Computed values

F-covered amorphous Al₂O₃ (7.2 F atoms/nm²), ligand transfer F* + Al(C2H5)3 → C2H5* + AlF(C2H5)2, which hands C2H5 to a top Al atom (originally bonded to 2 O and 2 F), 1.11 nm² supercell; r2SCAN+rVV10 (remark: one patch of a glass that a learned potential made; the surface is metastable, as it has a lower form); Bader charge of the reacting F atom at the transition state -0.93 e; Bader charge of the reacting C atom at the transition state -0.71 e